First-principles data

compound; space group; case; method; remark; result; lab value
Cs₂Cd₃N₂S; P6/mmm; -; PET-OMat-S (machine-learned potential); without LO-TO splitting; highest optical phonon frequency at Γ 722 cm-1; -
zirconium platinum sulfide ZrPtS₄; P2/c; -; PBE+D3(BJ); -; theoretical band gap E_g 0.87 eV; -
iron zinc germanide Fe₆ZnGe; P2/m; -; MACE-MPA-0 (machine-learned potential); -; formation energy 0.07 eV/atom; -
Al2SbAs; P-4m2; -; DFT (LDA); -; mean atomic volume 25.3 Å³/atom; -
tungsten boride WB₄; Immm; +0.75% (001) biaxial strain; LDA (VWN); -; DOS within ~0.2 eV of E_F 0.084 states/eV per atom; -
MnP-type NiSi; -; at 12 GPa; DFT-PBE; -; DOS within ~0.2 eV of E_F 0.244 states/eV per atom; -
HgSe; P3221; -; GW (G0W0 from PBE); -; theoretical band gap E_g 2.03 eV; HgSe (F-43m): band gap = 0.0 eV (zero-gap material)
β-quartz SiO₂; -; -1.2% (0001) biaxial strain; DFT-r2SCAN; -; theoretical band gap E_g 6.23 eV; unstrained SiO2 (amorphous, fused silica): band gap = 9.0 eV (298 K)
perovskite SrVO₃; -; magnetic ordering: ferromagnetic; PW91; doubtful; net magnetization 0.08 Bohr magnetons per atom; -
Sn4S7Se; R3m; -; DFT (LDA); -; lowest optical phonon frequency at Γ (imaginary shown as negative) 52.34 cm-1; -
intermetallic CoCu₃; Pmm2; -; DFT-PBEsol; doubtful; ⟨v_F⟩ 2.849 10⁵ m/s; -
LaPd2As2; I4/mmm; +4.5% biaxial strain in the (001) plane; TPSS; -; DOS within ~0.2 eV of E_F 0.341 states/eV per atom; -